{"formula": "pristine (-111) facet of m-HfO2", "case": "I atom (bonded to 2 Hf of the surface) of reacted SiI4 (split into I3Si (on Hf and O) and I (on Hf)), surface coverage 0.76 nm⁻²", "xc": "HSE06 ΔSCF on r2SCAN+rVV10 geometries", "remark": "not checked against measurements; other products may be lower", "chemical shift ΔEb of the iodine 3d5/2 binding energy relative to iodine bonded to silicon in SiI4 vapour [eV]": -2.57}
{"formula": "hydroxylated wurtzite ZnO(0001) (5.6 bridging OH/nm²)", "case": "I atom (in I3Sn; bonded to Sn, and to Zn of the surface; one of 2 alike) of the adsorbed product of the step O-H* + SnI4 → O-SnI3* + HI, surface coverage 0.92 nm⁻²", "xc": "HSE06 ΔSCF on r2SCAN+rVV10 geometries", "remark": "not checked against measurements; the slab has an unscreened polarization field; the product may have lower forms", "chemical shift ΔEb of the iodine 3d5/2 binding energy relative to iodine bonded to tin in SnI4 vapour [eV]": -3.38}
{"formula": "pristine copper (100) substrate", "case": "I atom (bonded to 4 Cu of the surface; one of 2 alike) of reacted SiH2I2 (split into SiH2 (on Cu) and 2 × I (on Cu)), surface coverage 0.99 nm⁻²", "xc": "r2SCAN ΔSCF on r2SCAN+rVV10 geometries", "remark": "not checked against measurements; other products may be lower", "I 3d5/2 BE shift (after adding the work function of the surface without adsorbates, reference: I attached to Si in SiH2I2 vapor) [eV]": -2.45, "I 3d5/2 BE shift, initial-state part (adsorbate-free surface WF added, reference: I bonded to Si in gas-phase SiH2I2) [eV]": 0.50, "electronic relaxation part of the work-function-corrected iodine 3d5/2 XPS shift vs. I attached to Si in SiH2I2 vapour (Φ of the adsorbate-free surface added) [eV]": -2.95}
{"formula": "clean (100)-oriented TiN surface", "case": "I atom (bonded to Ti of the surface) of reacted HI (split into I (on Ti) and H (on Ti)), surface coverage 0.86 nm⁻²", "xc": "r2SCAN ΔSCF on r2SCAN+rVV10 geometries", "remark": "not checked against measurements; other products may be lower", "I 3d5/2 BE shift (after adding the work function of the surface without adsorbates, reference: I attached to H in HI vapor) [eV]": -5.84, "I 3d5/2 BE shift, initial-state part (adsorbate-free surface WF added, reference: I bonded to H in gas-phase HI) [eV]": -2.85, "electronic relaxation part of the work-function-corrected iodine 3d5/2 XPS shift vs. I attached to H in HI vapour (Φ of the adsorbate-free surface added) [eV]": -2.99}
{"formula": "pristine rhodium (111) substrate", "case": "I atom (in I3Ti; bonded to Ti, and to 3 Rh of the surface; one of 2 alike) of reacted TiI4 (split into I3Ti (on Rh) and I (on Rh)), surface coverage 1.01 nm⁻²", "xc": "r2SCAN ΔSCF on r2SCAN+rVV10 geometries", "remark": "not checked against measurements; other products may be lower", "core-level I 3d5/2 binding-energy shift (relative to I bonded to Ti in gaseous titanium tetraiodide, after adding the adsorbate-free surface's work function) [eV]": -1.19, "initial-state part of the I 3d5/2 shift (relative to I bonded to Ti in gaseous titanium tetraiodide, after adding the adsorbate-free surface's work function) [eV]": 1.33, "final-state (screening) part of the I 3d5/2 shift (relative to I bonded to Ti in gaseous titanium tetraiodide, after adding the adsorbate-free surface's work function) [eV]": -2.52}